With r²SCAN, we obtain for the (101) surface plane of MnPdSb₄ (manganese palladium antimonide) (P2/m) (outermost layer Sb, subsurface Sb and MnPd) a work function of 4.81 eV.
With r²SCAN, we obtain for the (001) surface plane of intermetallic V₃Ir₂Pt (P4/mmm) (outermost layer a half layer of Pt, subsurface V) a Pt surface-atom displacement along the outward normal, referenced to the slab center of -0.20 angstrom.
With r²SCAN, we obtain for TaNbC2 (R-3m) a calculated band gap including spin-orbit coupling of 0.00 eV.
Calculations on the (110) surface plane of thorium monotelluride (Pm3̄m) (outermost layer ThTe, subsurface ThTe) with r2SCAN+rVV10 yield an azimuthally averaged tensile surface stress of 1.2 N/m.
Calculations on a random alloy of Sc0.892Y0.108N (Fm-3m) with r²SCAN yield a mean Sc–N NN distance of 2.27 angstrom and a mean Y–N NN distance of 2.34 angstrom.
Calculations on a missing selenium atom (VSe) in CuBSeS (Cc) with DD-RSH-CAM yield a (2+/0) thermodynamic transition level above the valence band edge of 0.86 eV, a (2+/0) thermodynamic transition level below the conduction band edge of 1.82 eV, an acceptor ionization energy (0/−) of 1.30 eV, a (0/−) thermodynamic transition level below the conduction band edge of 1.38 eV, a (−/2−) thermodynamic transition level above the valence band edge of 2.10 eV and a (−/2−) thermodynamic transition level below the conduction band edge of 0.58 eV.
With HSE, we obtain for tellurium incorporated on the antimony sublattice (TeSb) in Ca₅Al₂Sb₆ (calcium aluminum antimonide) (Pbam) (site 4h at 0.16 0.09 0.5) (remark: further charges may be stable) a (+/0) thermodynamic transition level above the valence band edge of 0.57 eV and a donor ionization energy (+/0) of 0.06 eV.
Calculations on a missing cadmium atom (VCd) in Cd₃SeS₂ (Fdd2) (site 16b at 0.01 0.08 0.5) with r2SCAN+rVV10 with HSE06 band edges (remark: further charges may be stable) yield a number of unpaired electrons (q = +2) of 0.00, a number of unpaired electrons (q = 0) of 0.00, a number of unpaired electrons (q = -1) of 1 and a number of unpaired electrons (q = -2) of 0.00.
With r²SCAN, we obtain for the (0001) surface plane of SrPtSbO₆ (P312) (outermost layer a half layer of Sr, subsurface 3 O) a γ_surf of 0.84 J/m^2.
With r2SCAN+rVV10 with HSE06 band edges, we obtain for S vacancy in HfS3 (Cmcm) (site 8g at 0.2 0.91 0.25) a 0–0 transition energy for hole capture starting from charge state -2 of 1.31 eV, a relaxation energy for hole capture in charge state -2 of 0.52 eV, an average phonon energy ⟨ħω⟩ for hole trapping at a defect of charge -2 of 26 meV, a lower bound on the Huang–Rhys factor S for hole capture in charge state -2 of 20.0, a crossing-point barrier for nonradiative multiphonon hole capture by the center in charge state -2 of 0.30 eV and a photoluminescence peak energy for radiative recombination of a valence-band hole with the defect in charge state -2 of 0.79 eV.
With r2SCAN with HSE06 band edges, we obtain for dysprosium incorporated on the barium sublattice (DyBa) in barium zirconate (R3̄c) (remark: further charges may be stable; 4f levels left out) a (+/0) thermodynamic transition level above the valence band edge of 4.70 eV and a donor ionization energy (+/0) of 0.00 eV.
With r2SCAN with HSE06 band edges, we obtain for Zn vacancy in Ca2CuZn2P3 (P63/mmc) (in the growth that favours it most) (remark: further charges may be stable) a charge-state -2 formation energy (EF at the VB maximum) of 0.90 eV.